Relaxed structures from a DFT study of H at the Σ9 (114)[1-10] symmetric tilt grain boundary in fcc Cu

They can include metastable forms and reference structures, such as a clean host or a free molecule. Learned potentials proposed many of the starting structures, and made any amorphous part.

A periodic cell (216 Cu and 1 H atoms), relaxed in r2SCAN with the first 32 atoms held:
217
Lattice="10.1135 0 0 5.0567 10.727 0 0 0 22.9923" pbc="T T T"
Cu 5.689 7.987 0.037
Cu 8.217 7.987 0.037
Cu 10.745 7.987 0.037
Cu 13.273 7.987 0.037
Cu 3.16 4.641 0.603
Cu 5.689 4.641 0.603
Cu 8.217 4.641 0.603
Cu 10.745 4.641 0.603
Cu 0.632 0.581 1.017
Cu 3.16 0.581 1.017
Cu 5.689 0.581 1.017
Cu 8.217 0.581 1.017
Cu 4.425 6.601 1.585
Cu 6.953 6.601 1.585
Cu 9.481 6.601 1.585
Cu 12.009 6.601 1.585
Cu 0.632 1.237 21.408
Cu 3.16 1.237 21.408
Cu 5.689 1.237 21.408
Cu 8.217 1.237 21.408
Cu 4.425 5.945 21.976
Cu 6.953 5.945 21.976
Cu 9.481 5.945 21.976
Cu 12.009 5.945 21.976
Cu 6.953 10.004 22.389
Cu 9.481 10.004 22.389
Cu 12.009 10.004 22.389
Cu 14.538 10.004 22.389
Cu 1.896 2.623 22.955
Cu 4.425 2.623 22.955
Cu 6.953 2.623 22.955
Cu 9.481 2.623 22.955
Cu 4.426 9.211 2.015
Cu 6.955 9.211 2.012
Cu 9.482 9.212 2.01
Cu 12.01 9.211 2.012
Cu 3.164 2.744 2.142
Cu 5.692 2.744 2.142
Cu 8.222 2.745 2.143
Cu 10.748 2.745 2.143
Cu 3.161 5.031 3.02
Cu 5.693 5.031 3.02
Cu 8.22 5.033 3.022
Cu 10.747 5.033 3.023
Cu 1.9 0.836 3.159
Cu 4.428 0.832 3.16
Cu 6.955 0.837 3.159
Cu 9.484 0.838 3.161
Cu 5.692 7.467 3.572
Cu 8.22 7.468 3.572
Cu 10.744 7.467 3.572
Cu 13.273 7.468 3.572
Cu 1.897 3.257 4.218
Cu 4.428 3.257 4.216
Cu 6.959 3.257 4.218
Cu 9.485 3.261 4.222
Cu 5.695 9.763 4.301
Cu 8.222 9.759 4.305
Cu 10.75 9.759 4.305
Cu 13.277 9.764 4.301
Cu 4.43 5.727 5.025
Cu 6.964 5.729 5.033
Cu 9.486 5.731 5.038
Cu 12.009 5.729 5.033
Cu 3.167 1.407 5.25
Cu 5.694 1.406 5.25
Cu 8.223 1.409 5.252
Cu 10.751 1.409 5.252
Cu 6.964 8.044 5.741
Cu 9.488 8.042 5.743
Cu 12.011 8.045 5.741
Cu 4.43 8.052 5.727
Cu 3.163 3.939 6.237
Cu 5.701 3.938 6.237
Cu 8.225 3.95 6.248
Cu 10.752 3.95 6.248
Cu 6.962 10.355 6.449
Cu 12.015 10.355 6.449
Cu 9.489 10.35 6.453
Cu 14.545 10.355 6.452
Cu 3.114 6.329 7.142
Cu 5.752 6.328 7.143
Cu 8.234 6.317 7.192
Cu 10.743 6.317 7.191
Cu 1.904 2.095 7.28
Cu 4.433 2.093 7.28
Cu 6.962 2.094 7.28
Cu 9.49 2.101 7.28
Cu 5.707 8.633 7.912
Cu 8.228 8.607 7.918
Cu 10.757 8.607 7.917
Cu 13.276 8.633 7.912
H 4.431 6.162 8.174
Cu 4.435 4.474 8.346
Cu 6.974 4.506 8.348
Cu 9.491 4.515 8.347
Cu 12.009 4.508 8.348
Cu 0.641 0.324 8.473
Cu 3.168 0.311 8.47
Cu 5.699 0.311 8.47
Cu 8.226 0.324 8.474
Cu 3.166 2.595 9.364
Cu 5.699 2.595 9.364
Cu 8.228 2.601 9.366
Cu 10.751 2.602 9.366
Cu 6.981 6.872 9.511
Cu 9.492 6.868 9.495
Cu 12.003 6.873 9.512
Cu 4.435 6.931 9.647
Cu 6.962 9.472 9.912
Cu 9.492 9.471 9.909
Cu 12.023 9.472 9.912
Cu 14.549 9.489 9.918
Cu 3.167 4.746 10.513
Cu 5.707 4.745 10.512
Cu 8.229 4.765 10.495
Cu 10.758 4.766 10.494
Cu 0.643 0.705 10.9
Cu 3.169 0.697 10.895
Cu 5.699 0.696 10.895
Cu 8.226 0.705 10.901
Cu 9.491 2.72 11.549
Cu 5.704 8.13 11.5
Cu 8.23 8.116 11.483
Cu 10.754 8.116 11.483
Cu 13.28 8.13 11.5
Cu 1.906 2.712 11.552
Cu 4.434 2.708 11.551
Cu 6.962 2.712 11.552
Cu 4.437 6.09 12.112
Cu 6.964 6.092 12.1
Cu 9.493 6.089 12.1
Cu 12.023 6.092 12.1
Cu 9.489 10.149 12.533
Cu 6.961 10.15 12.535
Cu 12.017 10.15 12.535
Cu 14.546 10.159 12.541
Cu 3.171 4.12 13.086
Cu 5.698 4.12 13.086
Cu 8.225 4.125 13.08
Cu 10.756 4.125 13.08
Cu 3.169 1.511 13.527
Cu 5.697 1.512 13.527
Cu 8.225 1.516 13.528
Cu 10.754 1.516 13.528
Cu 4.435 7.983 13.666
Cu 6.966 7.979 13.661
Cu 9.492 7.978 13.658
Cu 12.017 7.979 13.661
Cu 4.434 5.689 14.529
Cu 6.961 5.689 14.525
Cu 9.491 5.689 14.525
Cu 12.02 5.689 14.525
Cu 5.698 9.891 14.672
Cu 8.226 9.891 14.671
Cu 10.752 9.89 14.671
Cu 13.28 9.891 14.673
Cu 1.904 3.259 15.079
Cu 4.434 3.257 15.081
Cu 6.963 3.259 15.08
Cu 9.491 3.26 15.076
Cu 5.698 7.46 15.734
Cu 8.226 7.46 15.732
Cu 10.753 7.46 15.732
Cu 13.281 7.46 15.734
Cu 1.903 0.966 15.812
Cu 4.431 0.965 15.813
Cu 6.959 0.966 15.812
Cu 9.487 0.966 15.812
Cu 3.168 4.99 16.545
Cu 5.697 4.99 16.545
Cu 8.225 4.991 16.543
Cu 10.753 4.991 16.543
Cu 4.43 9.316 16.754
Cu 6.958 9.316 16.754
Cu 9.486 9.315 16.754
Cu 12.014 9.316 16.754
Cu 8.223 2.681 17.249
Cu 10.75 2.681 17.249
Cu 3.165 2.681 17.25
Cu 5.694 2.681 17.25
Cu 4.43 6.767 17.753
Cu 6.959 6.767 17.753
Cu 9.487 6.767 17.753
Cu 12.015 6.766 17.753
Cu 0.634 0.37 17.953
Cu 3.163 0.37 17.954
Cu 5.691 0.37 17.954
Cu 8.22 0.37 17.954
Cu 4.429 4.395 18.691
Cu 6.958 4.395 18.69
Cu 9.486 4.396 18.689
Cu 12.014 4.396 18.69
Cu 5.691 8.621 18.773
Cu 8.219 8.621 18.773
Cu 10.748 8.621 18.774
Cu 13.276 8.621 18.773
Cu 1.897 2.103 19.419
Cu 4.426 2.102 19.418
Cu 6.954 2.103 19.418
Cu 9.482 2.103 19.419
Cu 3.163 6.195 19.838
Cu 5.691 6.195 19.837
Cu 8.219 6.195 19.838
Cu 10.747 6.195 19.838
Cu 6.953 10.396 19.968
Cu 9.481 10.396 19.968
Cu 12.01 10.396 19.968
Cu 14.538 10.396 19.968
Cu 4.425 8.108 20.849
Cu 6.954 8.108 20.849
Cu 9.482 8.108 20.849
Cu 12.01 8.109 20.849
Cu 3.162 3.846 20.982
Cu 5.691 3.847 20.981
Cu 8.219 3.847 20.981
Cu 10.748 3.847 20.981

A periodic cell (216 Cu and 1 H atoms), relaxed in r2SCAN with the first 32 atoms held:
217
Lattice="10.1135 0 0 5.0567 10.727 0 0 0 22.9923" pbc="T T T"
Cu 5.689 7.987 0.037
Cu 8.217 7.987 0.037
Cu 10.745 7.987 0.037
Cu 13.273 7.987 0.037
Cu 3.16 4.641 0.603
Cu 5.689 4.641 0.603
Cu 8.217 4.641 0.603
Cu 10.745 4.641 0.603
Cu 0.632 0.581 1.017
Cu 3.16 0.581 1.017
Cu 5.689 0.581 1.017
Cu 8.217 0.581 1.017
Cu 4.425 6.601 1.585
Cu 6.953 6.601 1.585
Cu 9.481 6.601 1.585
Cu 12.009 6.601 1.585
Cu 0.632 1.237 21.408
Cu 3.16 1.237 21.408
Cu 5.689 1.237 21.408
Cu 8.217 1.237 21.408
Cu 4.425 5.945 21.976
Cu 6.953 5.945 21.976
Cu 9.481 5.945 21.976
Cu 12.009 5.945 21.976
Cu 6.953 10.004 22.389
Cu 9.481 10.004 22.389
Cu 12.009 10.004 22.389
Cu 14.538 10.004 22.389
Cu 1.896 2.623 22.955
Cu 4.425 2.623 22.955
Cu 6.953 2.623 22.955
Cu 9.481 2.623 22.955
Cu 4.426 9.211 2.012
Cu 6.953 9.21 2.011
Cu 9.481 9.212 2.011
Cu 12.01 9.211 2.013
Cu 3.163 2.747 2.144
Cu 5.692 2.747 2.146
Cu 8.218 2.747 2.146
Cu 10.747 2.747 2.144
Cu 3.162 5.034 3.024
Cu 5.693 5.035 3.025
Cu 8.217 5.035 3.025
Cu 10.747 5.034 3.024
Cu 1.898 0.836 3.157
Cu 4.426 0.837 3.158
Cu 6.955 0.837 3.161
Cu 9.483 0.837 3.158
Cu 5.69 7.466 3.575
Cu 8.217 7.467 3.575
Cu 10.744 7.468 3.571
Cu 13.276 7.467 3.571
Cu 1.899 3.26 4.22
Cu 4.427 3.264 4.222
Cu 6.956 3.265 4.226
Cu 9.484 3.264 4.222
Cu 5.693 9.761 4.3
Cu 8.218 9.761 4.3
Cu 10.747 9.762 4.301
Cu 13.279 9.762 4.301
Cu 4.431 5.732 5.039
Cu 6.958 5.735 5.047
Cu 9.484 5.731 5.039
Cu 12.014 5.731 5.039
Cu 3.165 1.409 5.245
Cu 5.692 1.414 5.247
Cu 8.223 1.413 5.247
Cu 10.75 1.409 5.245
Cu 4.434 8.044 5.739
Cu 6.958 8.046 5.742
Cu 9.483 8.043 5.739
Cu 12.016 8.045 5.726
Cu 3.165 3.948 6.244
Cu 10.753 3.948 6.244
Cu 5.693 3.957 6.251
Cu 8.225 3.956 6.251
Cu 6.958 10.357 6.445
Cu 9.483 10.36 6.445
Cu 12.015 10.366 6.442
Cu 14.546 10.359 6.446
Cu 3.173 6.311 7.175
Cu 5.694 6.33 7.192
Cu 8.226 6.33 7.192
Cu 10.748 6.312 7.176
Cu 1.903 2.093 7.274
Cu 4.429 2.103 7.273
Cu 6.96 2.103 7.273
Cu 9.491 2.102 7.273
Cu 5.708 8.619 7.92
Cu 8.216 8.619 7.921
Cu 10.7 8.638 7.875
Cu 13.336 8.635 7.877
Cu 4.429 4.524 8.342
Cu 6.961 4.53 8.34
Cu 9.493 4.525 8.342
Cu 12.018 4.503 8.336
Cu 0.64 0.317 8.47
Cu 3.167 0.317 8.47
Cu 5.689 0.338 8.47
Cu 8.231 0.337 8.47
H 12.017 8.238 8.848
Cu 3.17 2.596 9.355
Cu 5.696 2.617 9.355
Cu 8.222 2.617 9.354
Cu 10.748 2.597 9.355
Cu 4.454 6.857 9.499
Cu 6.964 6.875 9.489
Cu 9.475 6.86 9.498
Cu 12.022 6.741 9.568
Cu 6.962 9.482 9.921
Cu 9.479 9.489 9.926
Cu 14.558 9.487 9.925
Cu 12.018 9.524 9.955
Cu 3.176 4.745 10.498
Cu 10.75 4.747 10.497
Cu 5.703 4.77 10.489
Cu 8.224 4.771 10.489
Cu 0.642 0.714 10.902
Cu 3.164 0.714 10.902
Cu 5.693 0.72 10.898
Cu 8.228 0.72 10.899
Cu 1.904 2.725 11.545
Cu 4.433 2.727 11.541
Cu 6.96 2.731 11.542
Cu 9.488 2.727 11.542
Cu 5.699 8.096 11.472
Cu 8.225 8.095 11.471
Cu 10.747 8.103 11.491
Cu 13.291 8.104 11.491
Cu 4.433 6.078 12.103
Cu 6.963 6.079 12.106
Cu 9.493 6.078 12.103
Cu 12.02 6.076 12.107
Cu 6.959 10.137 12.521
Cu 9.486 10.139 12.52
Cu 12.015 10.142 12.518
Cu 14.545 10.14 12.521
Cu 3.169 4.115 13.089
Cu 5.696 4.119 13.086
Cu 8.226 4.119 13.086
Cu 10.753 4.115 13.09
Cu 3.167 1.506 13.518
Cu 5.695 1.51 13.518
Cu 8.224 1.51 13.518
Cu 10.752 1.506 13.519
Cu 4.438 7.973 13.656
Cu 6.961 7.973 13.652
Cu 9.485 7.973 13.657
Cu 12.018 7.974 13.657
Cu 4.432 5.685 14.528
Cu 6.961 5.685 14.529
Cu 9.489 5.685 14.528
Cu 12.018 5.684 14.528
Cu 5.695 9.887 14.662
Cu 8.223 9.887 14.662
Cu 10.752 9.888 14.66
Cu 13.28 9.888 14.66
Cu 1.904 3.253 15.081
Cu 4.433 3.254 15.08
Cu 6.961 3.255 15.079
Cu 9.488 3.253 15.08
Cu 5.697 7.458 15.73
Cu 8.223 7.458 15.73
Cu 10.752 7.458 15.728
Cu 13.281 7.459 15.728
Cu 1.901 0.96 15.808
Cu 4.429 0.961 15.809
Cu 6.957 0.961 15.807
Cu 9.486 0.961 15.808
Cu 3.167 4.988 16.545
Cu 5.695 4.988 16.545
Cu 8.224 4.988 16.545
Cu 10.752 4.988 16.545
Cu 4.428 9.314 16.748
Cu 6.957 9.314 16.749
Cu 9.485 9.314 16.748
Cu 12.013 9.314 16.748
Cu 3.164 2.678 17.249
Cu 5.693 2.677 17.248
Cu 8.221 2.677 17.248
Cu 10.75 2.678 17.249
Cu 12.014 6.766 17.749
Cu 4.428 6.766 17.75
Cu 6.957 6.766 17.751
Cu 9.485 6.766 17.75
Cu 0.633 0.367 17.951
Cu 3.161 0.367 17.951
Cu 5.69 0.367 17.951
Cu 8.218 0.366 17.951
Cu 4.428 4.394 18.69
Cu 6.956 4.394 18.689
Cu 9.485 4.394 18.69
Cu 12.013 4.394 18.69
Cu 5.69 8.621 18.771
Cu 8.218 8.621 18.771
Cu 10.746 8.621 18.771
Cu 13.275 8.621 18.771
Cu 1.897 2.101 19.417
Cu 4.425 2.101 19.417
Cu 6.953 2.101 19.417
Cu 9.482 2.101 19.417
Cu 3.161 6.195 19.836
Cu 5.69 6.195 19.836
Cu 8.218 6.195 19.836
Cu 10.747 6.195 19.836
Cu 6.952 10.396 19.967
Cu 9.481 10.396 19.967
Cu 12.009 10.396 19.967
Cu 14.537 10.396 19.967
Cu 4.424 8.108 20.848
Cu 6.952 8.108 20.848
Cu 9.48 8.108 20.848
Cu 12.009 8.108 20.848
Cu 3.162 3.846 20.98
Cu 5.69 3.846 20.98
Cu 8.219 3.846 20.981
Cu 10.747 3.846 20.982

A periodic cell (215 Cu and 1 H atoms), relaxed in r2SCAN with the first 32 atoms held:
216
Lattice="10.1135 0 0 5.0567 10.727 0 0 0 22.9923" pbc="T T T"
Cu 5.689 7.987 0.037
Cu 8.217 7.987 0.037
Cu 10.745 7.987 0.037
Cu 13.273 7.987 0.037
Cu 3.16 4.641 0.603
Cu 5.689 4.641 0.603
Cu 8.217 4.641 0.603
Cu 10.745 4.641 0.603
Cu 0.632 0.581 1.017
Cu 3.16 0.581 1.017
Cu 5.689 0.581 1.017
Cu 8.217 0.581 1.017
Cu 4.425 6.601 1.585
Cu 6.953 6.601 1.585
Cu 9.481 6.601 1.585
Cu 12.009 6.601 1.585
Cu 0.632 1.237 21.408
Cu 3.16 1.237 21.408
Cu 5.689 1.237 21.408
Cu 8.217 1.237 21.408
Cu 4.425 5.945 21.976
Cu 6.953 5.945 21.976
Cu 9.481 5.945 21.976
Cu 12.009 5.945 21.976
Cu 6.953 10.004 22.389
Cu 9.481 10.004 22.389
Cu 12.009 10.004 22.389
Cu 14.538 10.004 22.389
Cu 1.896 2.623 22.955
Cu 4.425 2.623 22.955
Cu 6.953 2.623 22.955
Cu 9.481 2.623 22.955
Cu 4.425 9.207 2.017
Cu 6.953 9.208 2.018
Cu 9.481 9.207 2.016
Cu 12.01 9.207 2.016
Cu 3.163 2.743 2.147
Cu 5.69 2.743 2.147
Cu 8.219 2.743 2.147
Cu 10.748 2.743 2.146
Cu 3.164 5.03 3.027
Cu 5.692 5.03 3.029
Cu 8.219 5.03 3.028
Cu 10.748 5.029 3.026
Cu 1.897 0.829 3.162
Cu 4.425 0.829 3.164
Cu 6.956 0.829 3.164
Cu 9.483 0.828 3.161
Cu 5.689 7.459 3.582
Cu 8.217 7.458 3.582
Cu 10.746 7.456 3.581
Cu 13.275 7.458 3.581
Cu 1.899 3.254 4.224
Cu 4.427 3.253 4.228
Cu 6.956 3.253 4.228
Cu 9.483 3.254 4.224
Cu 10.749 9.749 4.306
Cu 5.692 9.752 4.314
Cu 8.218 9.751 4.31
Cu 13.279 9.751 4.31
Cu 9.486 5.718 5.048
Cu 12.014 5.717 5.048
Cu 4.428 5.721 5.05
Cu 6.958 5.721 5.051
Cu 3.159 1.399 5.258
Cu 5.694 1.396 5.251
Cu 8.227 1.4 5.258
Cu 10.75 1.402 5.252
Cu 12.015 8.026 5.75
Cu 4.43 8.03 5.756
Cu 6.958 8.03 5.756
Cu 9.487 8.026 5.75
Cu 10.751 3.935 6.25
Cu 3.163 3.937 6.256
Cu 5.694 3.942 6.255
Cu 8.226 3.936 6.256
Cu 9.486 10.338 6.448
Cu 12.017 10.338 6.448
Cu 6.954 10.344 6.458
Cu 14.55 10.344 6.458
Cu 3.161 6.304 7.202
Cu 5.696 6.317 7.198
Cu 8.23 6.305 7.202
Cu 10.752 6.3 7.198
Cu 1.893 2.083 7.297
Cu 4.432 2.084 7.274
Cu 6.96 2.084 7.274
Cu 9.5 2.083 7.297
Cu 5.7 8.606 7.935
Cu 8.225 8.602 7.918
Cu 10.757 8.598 7.914
Cu 13.289 8.602 7.918
Cu 4.432 4.511 8.345
Cu 6.962 4.512 8.345
Cu 9.498 4.486 8.355
Cu 12.01 4.486 8.355
Cu 0.641 0.296 8.503
Cu 3.162 0.305 8.461
Cu 5.697 0.309 8.46
Cu 8.233 0.305 8.461
Cu 10.753 2.537 9.412
Cu 3.181 2.592 9.353
Cu 5.696 2.596 9.355
Cu 8.211 2.592 9.353
Cu 4.434 6.85 9.494
Cu 6.964 6.851 9.494
Cu 9.491 6.853 9.489
Cu 12.022 6.853 9.489
Cu 6.96 9.48 9.917
Cu 9.492 9.463 9.896
Cu 12.02 9.463 9.896
Cu 14.554 9.481 9.918
Cu 3.164 4.737 10.497
Cu 8.235 4.738 10.497
Cu 5.7 4.75 10.492
Cu 10.756 4.755 10.494
Cu 3.191 0.679 10.861
Cu 5.699 0.692 10.883
Cu 8.207 0.679 10.863
H 10.754 1.743 10.914
Cu 4.429 2.697 11.543
Cu 6.966 2.697 11.544
Cu 5.699 8.112 11.46
Cu 8.225 8.113 11.463
Cu 10.756 8.107 11.464
Cu 13.287 8.113 11.464
Cu 1.903 2.627 11.571
Cu 9.493 2.627 11.57
Cu 4.434 6.085 12.086
Cu 6.965 6.086 12.086
Cu 9.49 6.087 12.089
Cu 12.023 6.087 12.089
Cu 9.481 10.146 12.514
Cu 12.025 10.145 12.514
Cu 6.93 10.192 12.465
Cu 14.576 10.189 12.466
Cu 3.16 4.106 13.059
Cu 5.698 4.119 13.066
Cu 8.237 4.105 13.059
Cu 10.755 4.118 13.07
Cu 3.165 1.5 13.522
Cu 5.697 1.508 13.522
Cu 8.229 1.499 13.52
Cu 10.754 1.52 13.609
Cu 4.436 7.997 13.626
Cu 6.96 7.999 13.625
Cu 9.491 7.977 13.641
Cu 12.019 7.976 13.641
Cu 4.43 5.691 14.502
Cu 6.967 5.691 14.501
Cu 9.491 5.687 14.512
Cu 12.02 5.686 14.512
Cu 5.696 9.906 14.637
Cu 8.217 9.896 14.644
Cu 13.287 9.895 14.644
Cu 10.752 9.891 14.65
Cu 1.91 3.261 15.075
Cu 4.436 3.261 15.066
Cu 6.961 3.262 15.066
Cu 9.486 3.262 15.075
Cu 5.697 7.464 15.702
Cu 8.222 7.466 15.709
Cu 10.753 7.46 15.717
Cu 13.285 7.465 15.709
Cu 1.906 0.963 15.822
Cu 4.43 0.965 15.802
Cu 6.957 0.965 15.802
Cu 9.481 0.963 15.821
Cu 3.171 4.995 16.531
Cu 5.697 4.997 16.526
Cu 8.223 4.995 16.531
Cu 10.753 4.992 16.534
Cu 4.432 9.316 16.737
Cu 6.955 9.316 16.737
Cu 9.485 9.318 16.737
Cu 12.016 9.318 16.737
Cu 3.167 2.683 17.243
Cu 5.693 2.685 17.241
Cu 8.22 2.683 17.243
Cu 10.75 2.682 17.246
Cu 4.431 6.773 17.736
Cu 6.957 6.773 17.736
Cu 9.484 6.771 17.738
Cu 12.017 6.771 17.738
Cu 5.691 0.37 17.946
Cu 0.634 0.369 17.953
Cu 3.164 0.368 17.951
Cu 8.217 0.368 17.951
Cu 4.429 4.399 18.679
Cu 6.956 4.4 18.679
Cu 9.485 4.399 18.682
Cu 12.015 4.399 18.682
Cu 5.691 8.624 18.766
Cu 8.219 8.625 18.764
Cu 10.747 8.624 18.763
Cu 13.276 8.625 18.764
Cu 1.897 2.105 19.416
Cu 4.426 2.105 19.414
Cu 6.953 2.105 19.414
Cu 9.481 2.105 19.415
Cu 3.163 6.198 19.831
Cu 5.691 6.198 19.83
Cu 8.218 6.198 19.831
Cu 10.747 6.199 19.83
Cu 6.954 10.397 19.966
Cu 9.483 10.398 19.965
Cu 12.009 10.398 19.966
Cu 14.538 10.397 19.967
Cu 4.425 8.109 20.846
Cu 6.954 8.11 20.846
Cu 9.482 8.11 20.845
Cu 12.011 8.11 20.845
Cu 3.162 3.849 20.977
Cu 5.69 3.848 20.976
Cu 8.218 3.849 20.978
Cu 10.747 3.849 20.977

A periodic cell (216 Cu and 1 H atoms), relaxed in r2SCAN with the first 32 atoms held:
217
Lattice="10.1135 0 0 5.0567 10.727 0 0 0 22.9923" pbc="T T T"
Cu 5.689 7.987 0.037
Cu 8.217 7.987 0.037
Cu 10.745 7.987 0.037
Cu 13.273 7.987 0.037
Cu 3.16 4.641 0.603
Cu 5.689 4.641 0.603
Cu 8.217 4.641 0.603
Cu 10.745 4.641 0.603
Cu 0.632 0.581 1.017
Cu 3.16 0.581 1.017
Cu 5.689 0.581 1.017
Cu 8.217 0.581 1.017
Cu 4.425 6.601 1.585
Cu 6.953 6.601 1.585
Cu 9.481 6.601 1.585
Cu 12.009 6.601 1.585
Cu 0.632 1.237 21.408
Cu 3.16 1.237 21.408
Cu 5.689 1.237 21.408
Cu 8.217 1.237 21.408
Cu 4.425 5.945 21.976
Cu 6.953 5.945 21.976
Cu 9.481 5.945 21.976
Cu 12.009 5.945 21.976
Cu 6.953 10.004 22.389
Cu 9.481 10.004 22.389
Cu 12.009 10.004 22.389
Cu 14.538 10.004 22.389
Cu 1.896 2.623 22.955
Cu 4.425 2.623 22.955
Cu 6.953 2.623 22.955
Cu 9.481 2.623 22.955
Cu 4.425 9.21 2.011
Cu 6.953 9.209 2.012
Cu 9.482 9.21 2.011
Cu 12.01 9.21 2.013
Cu 3.162 2.747 2.147
Cu 5.691 2.746 2.145
Cu 8.22 2.746 2.145
Cu 10.75 2.747 2.147
Cu 3.162 5.034 3.028
Cu 5.69 5.034 3.025
Cu 8.221 5.034 3.025
Cu 10.749 5.034 3.028
Cu 1.898 0.833 3.156
Cu 4.426 0.834 3.157
Cu 6.955 0.833 3.154
Cu 9.484 0.835 3.157
Cu 5.688 7.465 3.575
Cu 8.218 7.465 3.575
Cu 10.746 7.468 3.576
Cu 13.274 7.468 3.576
Cu 1.899 3.262 4.23
Cu 4.428 3.263 4.225
Cu 6.956 3.263 4.221
Cu 9.484 3.263 4.225
Cu 5.691 9.757 4.298
Cu 8.221 9.757 4.298
Cu 10.749 9.761 4.303
Cu 13.277 9.761 4.303
Cu 4.429 5.737 5.041
Cu 6.958 5.735 5.038
Cu 9.486 5.736 5.042
Cu 12.014 5.739 5.044
Cu 3.167 1.404 5.243
Cu 5.696 1.408 5.238
Cu 8.219 1.407 5.238
Cu 10.748 1.404 5.243
Cu 4.431 8.047 5.745
Cu 6.958 8.039 5.744
Cu 9.486 8.047 5.745
Cu 12.015 8.05 5.747
Cu 5.698 3.963 6.244
Cu 8.22 3.964 6.244
Cu 3.169 3.963 6.25
Cu 10.749 3.964 6.251
Cu 6.959 10.343 6.437
Cu 9.491 10.357 6.445
Cu 12.016 10.359 6.449
Cu 14.541 10.357 6.445
Cu 1.904 2.111 7.244
Cu 3.171 6.34 7.186
Cu 5.697 6.332 7.189
Cu 8.223 6.332 7.189
Cu 10.75 6.34 7.186
Cu 4.449 2.106 7.258
Cu 6.961 2.103 7.265
Cu 9.473 2.106 7.258
Cu 5.701 8.622 7.919
Cu 8.226 8.622 7.92
Cu 10.756 8.628 7.92
Cu 13.284 8.628 7.92
Cu 4.435 4.534 8.335
Cu 6.962 4.528 8.335
Cu 9.488 4.535 8.335
Cu 12.018 4.555 8.338
Cu 0.612 0.308 8.466
Cu 3.198 0.308 8.466
Cu 5.702 0.328 8.472
Cu 8.221 0.329 8.472
H 1.906 1.485 8.883
Cu 3.2 2.636 9.36
Cu 5.702 2.615 9.35
Cu 8.22 2.615 9.35
Cu 10.723 2.636 9.359
Cu 4.434 6.88 9.484
Cu 6.963 6.87 9.483
Cu 9.491 6.88 9.483
Cu 12.019 6.89 9.485
Cu 6.963 9.471 9.922
Cu 9.494 9.482 9.921
Cu 12.02 9.487 9.92
Cu 14.546 9.482 9.921
Cu 3.167 4.787 10.483
Cu 5.699 4.78 10.48
Cu 8.228 4.78 10.479
Cu 10.759 4.787 10.483
Cu 0.627 0.713 10.925
Cu 3.18 0.713 10.924
Cu 5.696 0.721 10.897
Cu 8.226 0.722 10.897
Cu 4.435 2.741 11.54
Cu 6.961 2.738 11.537
Cu 9.488 2.742 11.539
Cu 5.697 8.093 11.468
Cu 8.228 8.093 11.468
Cu 10.755 8.094 11.466
Cu 13.283 8.094 11.466
Cu 1.905 2.739 11.552
Cu 4.436 6.077 12.105
Cu 6.964 6.077 12.103
Cu 9.491 6.077 12.105
Cu 12.02 6.081 12.109
Cu 6.959 10.133 12.52
Cu 9.495 10.132 12.523
Cu 12.016 10.14 12.515
Cu 14.536 10.13 12.523
Cu 3.171 4.124 13.09
Cu 5.699 4.121 13.088
Cu 8.225 4.121 13.088
Cu 10.752 4.124 13.09
Cu 3.168 1.509 13.515
Cu 5.696 1.51 13.514
Cu 8.225 1.51 13.514
Cu 10.753 1.509 13.515
Cu 4.434 7.971 13.65
Cu 6.963 7.971 13.648
Cu 9.491 7.971 13.649
Cu 12.019 7.977 13.649
Cu 4.435 5.687 14.531
Cu 6.962 5.687 14.529
Cu 9.489 5.688 14.531
Cu 12.019 5.688 14.531
Cu 5.695 9.885 14.661
Cu 8.224 9.885 14.661
Cu 10.754 9.889 14.662
Cu 13.279 9.889 14.661
Cu 1.905 3.254 15.077
Cu 4.434 3.254 15.078
Cu 6.962 3.255 15.079
Cu 9.49 3.254 15.078
Cu 5.697 7.461 15.727
Cu 8.224 7.462 15.727
Cu 10.753 7.462 15.726
Cu 13.282 7.461 15.726
Cu 1.901 0.96 15.806
Cu 4.429 0.961 15.806
Cu 6.958 0.962 15.807
Cu 9.487 0.961 15.806
Cu 3.168 4.988 16.545
Cu 5.696 4.988 16.545
Cu 8.224 4.988 16.545
Cu 10.752 4.988 16.545
Cu 4.428 9.316 16.748
Cu 6.957 9.316 16.749
Cu 9.486 9.315 16.748
Cu 12.014 9.315 16.749
Cu 3.165 2.678 17.247
Cu 5.693 2.678 17.248
Cu 8.222 2.678 17.248
Cu 10.751 2.678 17.248
Cu 4.429 6.767 17.748
Cu 6.958 6.767 17.749
Cu 9.486 6.767 17.748
Cu 12.014 6.768 17.748
Cu 0.634 0.367 17.951
Cu 3.162 0.367 17.951
Cu 5.69 0.367 17.951
Cu 8.219 0.367 17.951
Cu 4.428 4.394 18.689
Cu 6.957 4.394 18.689
Cu 9.485 4.394 18.69
Cu 12.013 4.395 18.689
Cu 5.69 8.621 18.77
Cu 8.219 8.622 18.77
Cu 10.747 8.621 18.771
Cu 13.276 8.621 18.771
Cu 1.897 2.101 19.416
Cu 4.425 2.101 19.417
Cu 6.954 2.101 19.416
Cu 9.482 2.101 19.417
Cu 3.162 6.195 19.835
Cu 5.691 6.195 19.835
Cu 8.219 6.195 19.835
Cu 10.747 6.196 19.835
Cu 6.953 10.396 19.967
Cu 9.482 10.396 19.967
Cu 12.01 10.396 19.967
Cu 14.538 10.396 19.967
Cu 4.425 8.108 20.848
Cu 6.953 8.108 20.847
Cu 9.482 8.109 20.848
Cu 12.01 8.109 20.848
Cu 3.162 3.846 20.979
Cu 5.69 3.847 20.98
Cu 8.218 3.847 20.98
Cu 10.747 3.847 20.98
